Compound & System & Theory & Remark & Optical effective mass of the electrons [m_e] & Unscreened plasma energy [eV] \\
\hline
rutile GeO2 (P42/mnm) with H on 1.04% of the O sites (7.5×10²⁰ cm⁻³) & periodic array of neutral dopants, at the undoped r2SCAN lattice, no spin-orbit coupling & r2SCAN meta-GGA & the same calculation in HSE06 missed its lab check & 0.582 & 1.33 \\
2H-MoS2 (P63/mmc) with Re on 3.12% of the Mo sites (5.8×10²⁰ cm⁻³) & bulk layered crystal, periodic array of neutral dopants, at the undoped r2SCAN+rVV10 lattice, no spin-orbit coupling & TASK on r²SCAN+rVV10 geometries & the same calculation in HSE06 missed its lab check; the mass is rough, as the band is strongly mixed; the sampled k-points may miss some valleys & 0.781 & 1.01 \\
Si3Ge (P-4m2) with Bi on 3.12% of the Ge sites (3.8×10²⁰ cm⁻³) & ordered alloy, periodic array of neutral dopants, at the undoped r2SCAN lattice, no spin-orbit coupling & r2SCAN meta-GGA & the same calculation in HSE06 missed its lab check; the sampled k-points may miss some valleys & 0.417 & 1.12 \\